Compound & Space group & System & Functional & Remark & Top optical phonon [cm-1] \\
\hline
WTeSe & - & free-standing 2D crystal, ε$_{biax}$ = +2.25% in plane & Stillinger-Weber (force field) & without LO-TO splitting & 340 \\
FeCo2NiB2 & Cm & - & PET-OMat-S (machine-learned potential) & without LO-TO splitting & 518 \\
TiRuO$_{3}$ & #161 & - & PET-OMat-S (machine-learned potential) & without LO-TO splitting & 617 \\
aluminium monosulfide & #186 & - & r2SCAN+D3(BJ)-ATM & without LO-TO splitting & 504 \\
CaGaSiH & #156 & constrained to the CaGaGeH lattice & PBE+D3 & without LO-TO splitting & 1147 \\
TaNbC$_{2}$ & #8 & - & PET-MAD-S 1.6 (machine-learned potential) & without LO-TO splitting & 612 \\
TaNi$_{2}$ & #139 & pressure: 5 GPa & PET-MAD-S 1.6 (machine-learned potential) & without LO-TO splitting & 276 \\
Cd3SSeTe & P3m1 & - & Stillinger-Weber (force field) & without LO-TO splitting & 350 \\